{"formula": "AlTi2C MAX phase", "sg": "P6_3/mmc", "case": "Zn atom occupying a Ti lattice site (Zn_Ti), on 1 of 16 sublattice sites", "xc": "vdW-DF3-opt2", "near-Fermi-level density of states (DOS, window half-width ≈ 0.4 eV) [states/eV per atom]": 0.480}
{"formula": "Y3NiAl3", "sg": "P-1", "case": "Co substituting for Ni, 1 in 4", "xc": "DFT (LDA)", "near-Fermi-level density of states (DOS, window half-width ≈ 0.4 eV) [states/eV per atom]": 0.847}
{"formula": "Pt8In2P", "sg": "Cmmm", "xc": "vdW-DF2", "near-Fermi-level density of states (DOS, window half-width ≈ 0.4 eV) [states/eV per atom]": 0.472}
{"formula": "Ti3Al4C6", "sg": "R-3m", "case": "O atom occupying a C lattice site (O_C) (next to 3 Al and 3 Ti), dopant: O, 4.17%", "xc": "HISS", "near-Fermi-level density of states (DOS, window half-width ≈ 0.4 eV) [states/eV per atom]": 0.086}
{"formula": "Y3RhGe3", "sg": "P-1", "xc": "HSE12s", "near-Fermi-level density of states (DOS, window half-width ≈ 0.4 eV) [states/eV per atom]": 0.442}
{"formula": "Zr5BSn3", "sg": "P6_3/mcm", "xc": "r2SCAN+SOC", "near-Fermi-level density of states (DOS, window half-width ≈ 0.4 eV) [states/eV per atom]": 0.580}
{"formula": "CdTa2Br6", "sg": "C2/m", "xc": "DFT (LDA)", "near-Fermi-level density of states (DOS, window half-width ≈ 0.4 eV) [states/eV per atom]": 0.397}
{"formula": "Sc4RhPdGa2", "sg": "R-3m", "case": "Y substituting for Sc (next to 4 Ga, 3 Pd and 1 Rh), 1 in 16", "xc": "r2SCAN+SOC", "near-Fermi-level density of states (DOS, window half-width ≈ 0.4 eV) [states/eV per atom]": 0.574}
{"formula": "Zn8Ni4Y", "sg": "C2/m", "case": "Pt atom occupying a Ni lattice site (Pt_Ni), on 1 of 8 sublattice sites", "xc": "HSEsol", "near-Fermi-level density of states (DOS, window half-width ≈ 0.4 eV) [states/eV per atom]": 0.376}
{"formula": "2H-TaSe2", "sg": "P6_3/mmc", "case": "Zr atom occupying a Ta lattice site (Zr_Ta), dopant: Zr, 7.14%", "xc": "DFT (LDA)", "remark": "doubtful: the cells may differ in a second way, such as a distortion that only some of them made, so their differences needn't come from the stated change", "near-Fermi-level density of states (DOS, window half-width ≈ 0.4 eV) [states/eV per atom]": 0.620}
{"formula": "Cr5V3", "sg": "Cmmm", "case": "neutral vacancy on the Cr sublattice (v_Cr) (site 1 of 3), supercell size: 32 atoms", "xc": "HSE12s", "remark": "doubtful: the run may have ended in a false, metastable or unconverged electronic or spin state", "near-Fermi-level density of states (DOS, window half-width ≈ 0.4 eV) [states/eV per atom]": 0.606}
{"formula": "Cu3Au-type Pt3Mn", "experimental value": "ordered moment = 3.6 μB (Cu3Au type, for Mn, 77 K, neutron diffraction and magnetization)", "xc": "HSE12s", "near-Fermi-level density of states (DOS, window half-width ≈ 0.4 eV) [states/eV per atom]": 0.437, "spin polarisation of the electronic states near the Fermi level [%]": 7.79, "highest spin magnetic moment among all atomic sites [μB]": 4.419}
{"formula": "Co7FeTi8", "sg": "Fd-3m", "case": "distant dopant pair", "xc": "BEEF-vdW", "near-Fermi-level density of states (DOS, window half-width ≈ 0.4 eV) [states/eV per atom]": 0.958, "spin polarisation of the electronic states near the Fermi level [%]": 31.15, "net spin magnetic moment per cell [μB]": 12.49, "highest spin magnetic moment among all atomic sites [μB]": 1.022}
{"formula": "TlTi2C MAX phase", "case": "Si atom occupying a C lattice site (Si_C), on 1 of 8 sublattice sites", "xc": "DFT (PBEsol)", "near-Fermi-level density of states (DOS, window half-width ≈ 0.4 eV) [states/eV per atom]": 0.423}
{"formula": "Ca3Sr2Ba2", "sg": "R-3m", "case": "Hf atom occupying a Ca lattice site (Hf_Ca) (next to 3 Ba, 1 Ca and 4 Sr), on 1 of 12 sublattice sites", "xc": "r2SCAN+D3(BJ)-ATM", "near-Fermi-level density of states (DOS, window half-width ≈ 0.4 eV) [states/eV per atom]": 1.399}
{"formula": "NiFe2Hf3", "sg": "P4/mmm", "case": "Co atom occupying a Ni lattice site (Co_Ni), on 1 of 4 sublattice sites", "xc": "r2SCAN+rVV10", "near-Fermi-level density of states (DOS, window half-width ≈ 0.4 eV) [states/eV per atom]": 0.679}
{"formula": "MgPtPd2", "sg": "P4/mmm", "case": "Zn substituting for Pd, 1 in 16", "xc": "r2SCAN+rVV10+SOC", "near-Fermi-level density of states (DOS, window half-width ≈ 0.4 eV) [states/eV per atom]": 0.713}
{"formula": "Ru7Mo3Nb4", "sg": "P2/m", "case": "W atom occupying a Mo lattice site (W_Mo) (8-fold site), on 1 of 6 sublattice sites", "xc": "hybrid DFT (HSE06)", "near-Fermi-level density of states (DOS, window half-width ≈ 0.4 eV) [states/eV per atom]": 0.394}
{"formula": "MnYSi", "sg": "Pnma", "case": "neutral Mn self-interstitial (Mn_i), supercell size: 24 atoms", "xc": "DFT (PBEsol)", "remark": "doubtful", "near-Fermi-level density of states (DOS, window half-width ≈ 0.4 eV) [states/eV per atom]": 0.850, "spin polarisation of the electronic states near the Fermi level [%]": -4.37, "net spin magnetic moment per cell [μB]": 1.369, "highest spin magnetic moment among all atomic sites [μB]": 2.787}
{"formula": "Sn4Cu3AgCa2", "sg": "C222", "case": "Zr atom occupying a Ca lattice site (Zr_Ca), on 1 of 6 sublattice sites", "xc": "DFT (PBEsol)", "near-Fermi-level density of states (DOS, window half-width ≈ 0.4 eV) [states/eV per atom]": 0.367}
{"formula": "WZrN2", "sg": "P-6m2", "xc": "vdW-DF2", "remark": "doubtful", "near-Fermi-level density of states (DOS, window half-width ≈ 0.4 eV) [states/eV per atom]": 0.391}
{"formula": "Zn3Pd2Sc3", "sg": "P-62m", "case": "neutral Pd self-interstitial (Pd_i), supercell size: 24 atoms", "xc": "DFT (r2SCAN)", "near-Fermi-level density of states (DOS, window half-width ≈ 0.4 eV) [states/eV per atom]": 0.642}
{"formula": "LaYPd5Ga2", "sg": "P4/mmm", "case": "Pb substituting for Ga, 1 in 8", "xc": "hybrid DFT (HSE06)", "near-Fermi-level density of states (DOS, window half-width ≈ 0.4 eV) [states/eV per atom]": 0.385}
{"formula": "Mg5Rh6Cu", "sg": "C2/m", "case": "Au substituting for Rh (next to 2 Cu, 6 Mg and 6 Rh), 1 in 12", "xc": "DFT (PBEsol)", "near-Fermi-level density of states (DOS, window half-width ≈ 0.4 eV) [states/eV per atom]": 0.791}